Simulation summary

Crystal & Symmetry & System & Method & Remark & e²qQ/h (⁹¹Zr) [MHz] & Integrated spin magnetization in the atom's Voronoi volume [electrons] \\
\hline
monoclinic zirconium(IV) oxide & - & Sc(Zr)–Al(Zr) complex, charge -1, spin 1/2, about C1 symmetry, nucleus: Zr with 7 O at 2.06 to 2.31 Å, 4.01 Å from the atom with the most spin & PBEsol on HSE06 geometries & this charge is never the stable one & -36.4 & -0.001 \\
ordered Hf0.5Zr0.5O2 & Pc, monoclinic & Si(Hf)–Al(Hf) complex, polar orthorhombic phase, Hf and Zr in alternate (001) planes, charge 0, spin 1/2, about C1 symmetry, nucleus: Zr with 7 O at 2.05 to 2.32 Å, 3.44 Å from the atom with the most spin & DD-PBE0 on HSE06 geometries & a lower, rearranged state exists & -22.7 & -0.001 \\